crystal	system	method	remark	lower limit of log10 of the uptake rate on H-terminated SiGe over that on HfO2 (350 °C)	upper limit of log10 of the uptake rate on H-terminated SiGe over that on HfO2 (350 °C)
Si0.5Ge0.5(100)-(2×1), with one H on each dimer atom versus amorphous HfO2 with 6.7 OH per nm²	initial uptake of tetrakis(dimethylamido)hafnium after the inhibitor butanethiol (100 Pa; a layer with a one-molecule gap in each cell wherever it stays), precursor pressure at the surface 10 Pa	transition-state theory on HSE06-D3(BJ)//r²SCAN+rVV10 (no better than guessing on published processes)	r2SCAN+rVV10 missed its lab check on sticking probabilities; first steps on ideal surfaces, not a film's selectivity; one patch of a glass that a learned potential made; the limits are for a further step that takes 1 s or no time; this approach missed its lab check on selectivity; uptake on H-terminated SiGe may be too low; uptake on HfO2 is rough	-3.1	-1.7